DFT results

* reaction H2O2* → 2 OH* on Mo(110) precovered with 2.3 (EtCp) per nm², simulation cell of 1.75 nm² in the surface plane: harmonic transition-state theory on RPBE//rev-vdW-DF2 (remark: any barrier to entering the layer is left out; no saddle, as the path falls straight to the products) decadic logarithm of the reactive sticking coefficient at 300 °C in the absence of blocking by the layer -7.1
* splitting of surface-bound H2O into surface-bound OH and H on the ruthenium (10-15) surface already carrying 1.8 ethylcyclopentadienyl ligands per square nanometer, simulation cell of 1.69 nm² in the surface plane: harmonic transition-state theory on r²SCAN+rVV10//rev-vdW-DF2 (remark: the same calculation in rev-vdW-DF2 missed its lab check on clean surfaces' barriers; any barrier to entering the layer is left out) decadic logarithm of the reactive sticking coefficient at 300 °C in the absence of blocking by the layer -0.3
* the reaction Ni(EtCp)2* → Ni(EtCp)* + (EtCp)* on Ni/Si-terminated NiSi(111) precovered with 5.2 Cl per nm², 1.54 nm² cell: harmonic transition-state theory on r²SCAN+rVV10//rev-vdW-DF2 (remark: the same calculation in rev-vdW-DF2 missed its lab check on clean surfaces' barriers; the layer rearranges into a higher form than its reference, and a lower one may exist; the search may have missed a lower arrangement of the layer; a lower path may have been missed; any barrier to entering the layer is left out; DFT didn't follow the whole path; the saddle is mainly another motion than the bond's breaking; may be too fast, as any rise to the separated fragments isn't counted) decadic logarithm of the reactive sticking coefficient at 300 °C in the absence of blocking by the layer -6.1
* decomposition of Si2H6* to SiH3SiH2* + H* over silicon-terminated tetragonal MoSi2(112) with preadsorbed fluorine (16.9 atoms/nm²), simulation cell of 1.24 nm² in the surface plane: harmonic transition-state theory on RPBE//rev-vdW-DF2 (remark: the layer has a lower arrangement that the search missed; the surface itself rearranges; the layer rearranges into a higher form than its reference, and a lower one may exist; may include a further rebuilding of the surface) decadic logarithm of the reactive sticking coefficient at 300 °C in the absence of blocking by the layer -21.8
* reaction HI* → H* + I* on Si-terminated MnP-type RhSi(011) (axes b < a < c) precovered with 8.8 I per nm², simulation cell of 1.58 nm² in the surface plane: harmonic transition-state theory on RPBE//rev-vdW-DF2 (remark: the barrier may be too high, as the path starts above the reactants' lowest state; the barrier may be too low, as DFT didn't follow the whole path) decadic logarithm of the reactive sticking coefficient at 300 °C in the absence of blocking by the layer -16.5
* reaction Ru(CO)4* → Ru(CO)3* + CO* on Ru/Si-terminated CsCl-type RuSi(110) precovered with 5.1 Cl per nm², simulation cell of 0.97 nm² in the surface plane: harmonic transition-state theory on RPBE//rev-vdW-DF2 (remark: the barrier may be too high, as the path starts above the reactants' lowest state; the saddle has no imaginary mode on a rigid slab; the layer rearranges into a higher form than its reference, and a lower one may exist; may be too fast, as any rise to the separated fragments isn't counted) decadic logarithm of the reactive sticking coefficient at 300 °C in the absence of blocking by the layer -4.1
* SiH3CH3* → CH3* + SiH3* on Br-precovered, Si-terminated TaSi2(10-12) (7.9 Br/nm²), simulation cell of 1.53 nm² in the surface plane: harmonic transition-state theory on rev-vdW-DF2 (remark: this method missed its lab check on clean surfaces' barriers; the layer has a lower arrangement that the search missed; the surface itself rearranges; the layer rearranges into a higher form than its reference, and a lower one may exist; may include a further rebuilding of the surface) decadic logarithm of the reactive sticking coefficient at 300 °C in the absence of blocking by the layer -36.0
* surface reaction (CH3)2NNH2* → N(CH3)2* + NH2* on Ir(111) precovered with 1.9 (EtCp)/nm², simulation cell of 1.61 nm² in the surface plane: harmonic transition-state theory on optB88-vdW//rev-vdW-DF2 (remark: the same calculation in rev-vdW-DF2 missed its lab check on clean surfaces' barriers; any barrier to entering the layer is left out; may be too fast, as any rise to the separated fragments isn't counted) decadic logarithm of the reactive sticking coefficient at 300 °C in the absence of blocking by the layer 0.0
* reaction Ni(CO)4* → Ni(CO)3* + CO* on Si-terminated NiSi2(111) precovered with 5.2 CH3 per nm², simulation cell of 1.15 nm² in the surface plane: harmonic transition-state theory on rev-vdW-DF2 (remark: this method missed its lab check on clean surfaces' barriers; any barrier to entering the layer is left out; may be too fast, as any rise to the separated fragments isn't counted) decadic logarithm of the reactive sticking coefficient at 300 °C in the absence of blocking by the layer -7.0
* the reaction Si2H6* → SiH3SiH2* + H* on Si-terminated NbSi2(10-12) precovered with 5.2 I per nm², 1.53 nm² cell: harmonic transition-state theory on optB88-vdW//rev-vdW-DF2 (remark: the same calculation in rev-vdW-DF2 missed its lab check on clean surfaces' barriers; the layer rearranges into a higher form than its reference, and a lower one may exist; any barrier to entering the layer is left out; no saddle, as the path falls straight to the products) decadic logarithm of the reactive sticking coefficient at 300 °C in the absence of blocking by the layer -0.6
* *CH3OH → *CH2OH + *H on Rh(111) predosed with oxygen to 11.9 atoms nm⁻², simulation cell of 1.01 nm² in the surface plane: harmonic transition-state theory on rev-vdW-DF2 (remark: this method missed its lab check on clean surfaces' barriers; the barrier may be too high, as the path starts above the reactants' lowest state; any barrier to entering the layer is left out) decadic logarithm of the reactive sticking coefficient at 300 °C in the absence of blocking by the layer -5.7
* reaction AlH(CH3)2* → AlH(CH3)* + CH3* on Al-terminated Al3Ti(110) precovered with 3.6 N(CH3)2 per nm², simulation cell of 1.4 nm² in the surface plane: harmonic transition-state theory on RPBE//rev-vdW-DF2 (remark: the saddle has no imaginary mode on a rigid slab; the layer rearranges into a higher form than its reference, and a lower one may exist; any barrier to entering the layer is left out) decadic logarithm of the reactive sticking coefficient at 300 °C in the absence of blocking by the layer -7.8
* reaction Ni(tmeda)Cl2* → Ni(CH3N(CH3)CH2CHN(CH3)CH3)Cl2* + H* on Al/Ni-terminated NiAl(110) precovered with 21.9 Ni per nm², 1.64 nm² cell, tmeda: tetramethylethylenediamine: harmonic transition-state theory on r²SCAN+rVV10//rev-vdW-DF2 (remark: the same calculation in rev-vdW-DF2 missed its lab check on clean surfaces' barriers; may include the slab's own magnetism; the barrier may be too low, as DFT didn't follow the whole path; may be too fast, as any rise to the separated fragments isn't counted; may be bound too weakly, as this method favours another spin) base-10 logarithm of the reactive sticking coefficient at 300 °C 0.0
* SiHCl3* → SiCl3* + H* step on IrSi(011) with Si termination, axes b < a < c, and 5.1 F per nm² preadsorbed, simulation cell of 1.57 nm² in the surface plane: harmonic transition-state theory on optB88-vdW//rev-vdW-DF2 (remark: the same calculation in rev-vdW-DF2 missed its lab check on clean surfaces' barriers; any barrier to entering the layer is left out; may be too fast, as any rise to the separated fragments isn't counted) decadic logarithm of the reactive sticking coefficient at 300 °C in the absence of blocking by the layer -2.7
* dissociation of adsorbed SiH2Cl2 into adsorbed SiHCl2 and H on the Si-terminated C54-TiSi2(111) surface precovered with 10.3 CH3/nm², simulation cell of 1.36 nm² in the surface plane: harmonic transition-state theory on optB88-vdW//rev-vdW-DF2 (remark: the same calculation in rev-vdW-DF2 missed its lab check on clean surfaces' barriers; the layer has a lower arrangement that the search missed; the surface itself rearranges; counts from the reactant's rearranged layer; may include a further rebuilding of the surface; the barrier may be too low, as DFT didn't follow the whole path) decadic logarithm of the reactive sticking coefficient at 300 °C in the absence of blocking by the layer -15.5
* reaction AlI3* → AlI2* + I* on Al-terminated θ-CuAl2(001) precovered with 2.2 acac per nm², 1.83 nm² cell, acac: acetylacetonate: harmonic transition-state theory on RPBE//rev-vdW-DF2 (remark: the layer has a lower arrangement that the search missed; the surface itself rearranges; the layer rearranges into a higher form than its reference, and a lower one may exist; may be too fast, as any rise to the separated fragments isn't counted) decadic logarithm of the reactive sticking coefficient at 300 °C in the absence of blocking by the layer -11.8
* reaction Co(acac)3* → Co(CH3C(O)CHC(CH2)O)(acac)2* + H* on Si-terminated CoSi2(111) precovered with 6.1 Co per nm², 1.49 nm² cell, acac: acetylacetonate: harmonic transition-state theory on RPBE//rev-vdW-DF2 (remark: the barrier may be too high, as the path starts above the reactants' lowest state; may be too fast, as any rise to the separated fragments isn't counted) base-10 logarithm of the reactive sticking coefficient at 300 °C -21.5
* reaction Co(CH2CHCH2)(CO)3* → Co(CH2CHCH2)(CO)2* + CO* on the Co/Si termination of CoSi(100) precovered by H at 15.4 per nm², simulation cell of 1.56 nm² in the surface plane: harmonic transition-state theory on r²SCAN+rVV10//rev-vdW-DF2 (remark: the same calculation in rev-vdW-DF2 missed its lab check on clean surfaces' barriers; the slab's lower magnetic state isn't used; may be too fast, as any rise to the separated fragments isn't counted) decadic logarithm of the reactive sticking coefficient at 300 °C in the absence of blocking by the layer -1.9
* reaction Ru(acac)2(CO)2* → Ru(CH3C(O)CC(CH3)O)(acac)(CO)2* + H* on Al-terminated RuAl(100) precovered with 14.9 Al per nm², 1.61 nm² cell, acac: acetylacetonate: harmonic transition-state theory on RPBE//rev-vdW-DF2 (remark: the layer is metastable; may be too fast, as any rise to the separated fragments isn't counted) base-10 logarithm of the reactive sticking coefficient at 300 °C -25.1